CdMoTeO6 (P-42_1m) / r²SCAN / powder d_eff: 4.77 pm/V / largest nonlinear optical coefficient d with fundamental and second harmonic polarised in the same direction: 6.52 pm/V / Miller's ratio: 0.110 pm/V
Al2SiS (I-42d) / r²SCAN / powder d_eff: 25.9 pm/V / largest nonlinear optical coefficient d with fundamental and second harmonic polarised in the same direction: 35.4 pm/V / Miller's ratio: 0.057 pm/V
RhSi2O(PO4)3 (P321) / r²SCAN / powder d_eff: 0.05 pm/V / largest nonlinear optical coefficient d with fundamental and second harmonic polarised in the same direction: 0.07 pm/V / Miller's ratio: 0.009 pm/V
MgAu2(SO4)4 (Fdd2) / r²SCAN / powder d_eff: 1.37 pm/V / largest nonlinear optical coefficient d with fundamental and second harmonic polarised in the same direction: 2.34 pm/V / Miller's ratio: 0.128 pm/V
stibiocolumbite (NbSbO4) / r²SCAN / powder d_eff: 3.96 pm/V / largest nonlinear optical coefficient d with fundamental and second harmonic polarised in the same direction: 6.75 pm/V / Miller's ratio: 0.040 pm/V
Zn2TaN3 (Cmc2_1) / r²SCAN / powder d_eff: 11.1 pm/V / largest nonlinear optical coefficient d with fundamental and second harmonic polarised in the same direction: 22.8 pm/V / Miller's ratio: 0.072 pm/V
Sr3Ca3As4P2 (P-62m) / r²SCAN / powder d_eff: 3.12 pm/V / largest nonlinear optical coefficient d with fundamental and second harmonic polarised in the same direction: 4.52 pm/V / Miller's ratio: 0.012 pm/V
BaSrPdO3 (Imm2) / r²SCAN / powder d_eff: 9.74 pm/V / largest nonlinear optical coefficient d with fundamental and second harmonic polarised in the same direction: 17.6 pm/V / Miller's ratio: 0.115 pm/V
TiNb(PO4)3 (R3c) / r²SCAN / powder d_eff: 0.34 pm/V / largest nonlinear optical coefficient d with fundamental and second harmonic polarised in the same direction: 0.75 pm/V / Miller's ratio: 0.021 pm/V
NaSnP (P6_3mc) / r²SCAN / powder d_eff: 14.2 pm/V / largest nonlinear optical coefficient d with fundamental and second harmonic polarised in the same direction: 29.6 pm/V / Miller's ratio: 0.028 pm/V
Na6Pb3P4S16 (R3m) / r²SCAN / powder d_eff: 14.7 pm/V / largest nonlinear optical coefficient d with fundamental and second harmonic polarised in the same direction: 19.8 pm/V / Miller's ratio: 0.212 pm/V
Na2ThF6 (P321) / r²SCAN / powder d_eff: 0.26 pm/V / largest nonlinear optical coefficient d with fundamental and second harmonic polarised in the same direction: 0.37 pm/V / Miller's ratio: 0.121 pm/V